[HSE] monoclinic hafnia [P2_1/c], pair made of a Sn-on-Hf substitution and an Y-on-Hf substitution: association energy (E_F = E_v + E_g/2, energy released on pairing) = 0.09 eV, association energy (n-type limit, E_F = E_c, energy released on pairing) = -0.36 eV, association energy (neutral defects, energy released on pairing) = 0.25 eV
[r²SCAN] monoclinic zirconium dioxide [P2_1/c], pair made of a Ca-on-Zr substitution and a Mg-on-Zr substitution: association energy (Ca_Zr′′ + Mg_Zr′′ ⇌ (Ca_Zr-Mg_Zr)′′′′, energy released on pairing) = -0.57 eV